Simulation summary

bare Pd(111), surface Pd atom (bonded to 9 Pd, and to N and Ti of the adsorbate; 0.2 Å above the adsorbate-free surface's top heavy atom; one of 2 alike) beside the adsorbed product of the step Ti(NMe2)4 → Ti(NMe2)3* + NMe2*, coverage 0.95 per nm² | RPBE ΔSCF on r2SCAN+rVV10 geometries (remark: its lab check passed, but had no case like this; the product may have lower forms) | Pd 3d5/2 binding energy (referenced to the Fermi level, calibrated to one measured line) 335.42 eV | binding energy offset of the palladium 3d5/2 photoemission peak from the substrate's own peak 0.33 eV